Calculated properties

Cu2HgSiS4 (Pmn21, No. 31), Mn incorporated on the Hg sublattice, site fraction 1/4 | BEEF-vdW (remark: doubtful: it includes the strain energy of another functional's geometry) | substitution energy -1.4 eV
indium selenide In3Se2 (Fdd2, No. 43) | DFT-PBEsol | bulk modulus 40 GPa
Sc2TiZn3 intermetallic (P4/mmm, No. 123), (101) slab, thickness t = 12.3 Å | DFT-PBEsol | density of states within about 0.2 eV of the Fermi level 1.114 states/eV per atom
zinc titanium oxide Zn2TiO4 (P4322, No. 95), Ga incorporated on the Ti sublattice, site fraction 1/4 | DFT-r2SCAN | substitution energy 5.6 eV
palladium silver selenide Pd7AgSe2 (I4/mmm, No. 139), neutral vacant Pd site (12-fold site), 30 atoms per supercell, pure elements as reference | SG4 (remark: doubtful: it includes the strain energy of another functional's geometry) | formation energy 1.6 eV
Sc4PtCu2Ga intermetallic (R-3m, No. 166) | DFT-PBEsol | elastic constant C33 193.0 GPa | elastic constant C44 42.00 GPa | Poisson's ratio (Hill average) 0.317 | longitudinal speed of sound in a polycrystal 4.912 km/s | transverse speed of sound in a polycrystal 2.543 km/s | elastic Debye temperature 328.6 K
NaBi3O4Br2 (Amm2, No. 38), (110) slab, thickness t = 7.8 Å | HISS | ionization potential 6.4 eV
CuAu5Sn4 intermetallic (I4, No. 79) | BLYP | theoretical band gap 0.0 eV